- ZnCd5Te6 in R3: DFT-PBEsol (remark: doubtful) average electronic part of the relative permittivity 8.723, static refractive index n(0) averaged over directions 2.954
- Li2YScSe4 in P2/m: r2SCAN+D3(BJ)-ATM average electronic part of the relative permittivity 6.639, static refractive index n(0) averaged over directions 2.577
- CdSnGeZnO4 in Pm, +3% shear deformation between [010] and [001]: DFT-PBEsol (remark: doubtful) average electronic part of the relative permittivity 10.64, static refractive index n(0) averaged over directions 3.262
- AgCuAl2Te4 in I-4, (100) biaxial strain, ε_∥ = +3%, ε_⊥ = 0: DFT-PBEsol (remark: doubtful) average electronic part of the relative permittivity 10.07, static refractive index n(0) averaged over directions 3.174